Formula  Symmetry  System  Functional  Remark  Result
cubic Ti2ZnO4  Fd-3m, cubic  +2% biaxial strain in the (111) plane  DFT (PBEsol)  -  N(E) within ~0.4 eV of EF 0.569 states/eV per atom; E_strain 5.756 meV/atom; ⟨σ∥⟩ (tension positive) 4.642 GPa
monoclinic BaO6Br2  C2/c, monoclinic  -  HSE06 hybrid DFT  -  Debye temperature from elastic wave velocities 227.5 K
trigonal Al2Fe3Si  P-3m1, trigonal  -  r²SCAN+SOC  -  N(E) within ~0.2 eV of EF 0.965 states/eV per atom; maximum atom-resolved spin moment 0.112 Bohr magnetons; largest orbital moment magnitude on any atom 0.006 Bohr magnetons
cubic RhCoTa4  F-43m, cubic  -  HSE06 hybrid DFT  not the ground state; doubtful  average volume per atom 17.0 Å³ per atom
hexagonal Al2Nb  P6422, hexagonal  on the lattice of WAl2  mBEEF  -  N(E) within ~0.2 eV of EF 0.808 states/eV per atom
monoclinic MoSrO4  C2/c, monoclinic  on the lattice of HgMoO4  vdW-DF  -  calculated electronic band gap 2.93 eV
orthorhombic Ta3HfSiC2  Cmcm, orthorhombic  -  AM05  -  N(E) within ~0.4 eV of EF 0.369 states/eV per atom
TiTaCo3Cu  R3m  -  r²SCAN+rVV10  -  formation energy from the elements -0.04 eV per atom